Calculated properties

Compound & Space group & Functional & Long-wavelength index of refraction & Optical permittivity ε_opt & Refractive index at 589 nm & Birefringence Δn at long wavelengths & Δn(589 nm) & Direct absorption edge (α = 1 μm⁻¹) [eV] \\
\hline
FrLa2CuS4 & Cmcm & r2SCAN+rVV10 shifted to the HSE06 gap & 2.36 & 5.56 & 2.52 & 0.122 & 0.174 & 3.18 \\
TlCrS2 & R3m & r2SCAN shifted to the HSE06 gap & 3.11 & 9.70 & 3.89 & 0.107 & 0.539 & 2.01 \\